Computed values

HSE06 predicts that a neutral H vacancy in rhombohedral CsHSe [R3m, #160] (36-atom cell, chemical potentials of the pure elements) has a formation energy of 1.2 eV.
PBEsol predicts that a neutral Sb interstitial in CuPt-ordered InGaSb2 [R3m] (28-atom cell, from the pure elements) has a formation energy of 2.1 eV.
LDA gives a neutral Cd self-interstitial in monoclinic CdHg2SeTe2 [Cm, #8] (36-atom cell, chemical potentials of the pure elements) (remark: doubtful: it includes the strain energy of another functional's geometry) a formation energy of 1.1 eV.
HSE06 gives a neutral I self-interstitial in rhombohedral CsCaI3 [R-3c, #167] (30-atom cell, chemical potentials of the pure elements) (remark: doubtful: the cell, or its vacuum, may be too small for this result) a formation energy of 1.1 eV.